Calculated properties

* FrK3I4 (space group Cmmm): r²SCAN+D3(BJ)-ATM formation energy -1.88 eV/atom
* Ca4PBiBrCl (space group P2/m): HSE06 formation energy -1.56 eV/atom
* BeMgCd2Te4 (space group Cm): AM05 formation energy -0.45 eV/atom
* LaBi2O4Br (space group P4/mmm): LAK (remark: doubtful: it includes the strain energy of another functional's geometry) formation energy -2.22 eV/atom